Computed values

formula, system, method, remark, result
amorphous InGaZnO4, "O atom (bonded to 1 In and 2 Ga; 3.03 Å from the defect) at interstitial H (charge -1; as a hydroxyl; nearest metals Ga at 2.2 Å, Zn at 2.3 Å, Ga at 2.7 Å, Ga at 2.7 Å and In at 3.0 Å)", r²SCAN, "not checked against measurements; a learned potential made the glass; metals trap two of the electrons, and in HSE06 such forms are almost never as stable as charge +1; without the cell's charged background, about 0.2 eV higher per unit of positive charge; with the core hole its sign may differ", "O 1s binding energy shift without final-state effects, relative to the O average in the defect-free film -0.22 eV; initial-state O 1s core-level shift (CLS) from the same atom's binding energy in the pristine structure 0.07 eV"
the gas-phase ligand exchange MoO2Br2 + SiH2Cl2 → MoH(O)2Br + SiHBrCl2, -, PW6B95-D3(BJ)//ωB97X-D3(BJ), not checked against measurements, activation enthalpy ΔH‡ at 298 K for the singlet pathway from isolated reactants 98.6 kJ mol⁻¹
hydroxylated α-Al2O3(0001) (15.3 bridging OH/nm²), "Si atom (in C2H6Si; bonded to 2 C, and to 2 O of the surface) of the adsorbed product of the step O-H* + O-SiMe2(NMe2)* → (O)2SiMe2* + HNMe2 (earlier: SiMe2(NMe2)2 binds at O-H and loses NMe2 as HNMe2), coverage 0.73 per nm²", HSE06 ΔSCF on r²SCAN+rVV10 geometries, "its lab check passed, but had no case like this; the product may have lower forms", "Si 2p3/2 BE (vs. E_vac of the adsorbate-free surface, one-point calibration to experiment) 105.20 eV"
SiCl2* → SiCl* + Cl* on Si-terminated C54-TiSi2(111) (17.6 preadsorbed Si/nm²), 1.36 nm² cell, RPBE//rev-vdW-DF2, the layer has a lower arrangement that the search missed; the surface itself rearranges; the layer rearranges into a lower form than its reference; the search may have missed a lower arrangement of the layer, "transition-state energy relative to the gas-phase reactant -1.32 eV; change in transition-state energy from the clean surface, with both energies relative to the gas -0.81 eV"